Simulation summary

Within PBEsol, S<sub>C</sub> in ZnV<sub>4</sub>GeC<sub>2</sub> [P-6m2, No. 187] (1 in 8) is found to have a DOS within ~0.4 eV of E<sub>F</sub> of 0.655 states/eV per atom. Within HSE06, the (110) surface of Sc5RhGa4 [P4/mmm] (9.3 Å film) is found to have a DOS within ~0.2 eV of E<sub>F</sub> of 0.535 states/eV per atom. Sn<sub>2</sub>MgCaP<sub>4</sub>O<sub>16</sub> [C2/m, No. 12] was studied in MACE-MPA-0 (machine-learned potential), where its arithmetic mean of the Voigt and Reuss shear moduli equals 48.43 GPa, its modulus of elasticity (Hill average) equals 116.9 GPa, its highest zone-center phonon frequency of the computed cell equals 1168 1/cm, its mixing enthalpy with respect to C2/m CaSnP<sub>2</sub>O<sub>8</sub> and C2/m MgSnP<sub>2</sub>O<sub>8</sub> equals 18.50 meV atom⁻¹, its Hill-averaged Poisson ratio equals 0.207 and its polycrystalline longitudinal sound velocity equals 5.948 km s⁻¹. Nb5Mo [P4/mmm] was studied in r²SCAN+SOC, where its DOS within ~0.2 eV of E<sub>F</sub> equals 1.137 states/eV per atom.